Calculated properties

We ran DFT (r2SCAN) on Ru₂ScSi₂ (I4/mmm) and found that its compression modulus is 175 GPa.

When Pt₂SrBaO₆ (P2₁/m) is calculated with hybrid DFT (HSE06), the computed energy gap is 3.62 eV.

When AgIr₂As₂Cl (I4/mmm) is calculated with DFT (r2SCAN), the mean atomic volume is 21.4 Å³ per atom.

We ran RPBE on the (001) ZnNi₅Te₂ surface (I4/mmm) and found that its E_ads(H) from RPBE is 0.10 eV.